[r2SCAN+rVV10] C3H5N (space group Pnma): splitting of the top two valence bands = 0.00 eV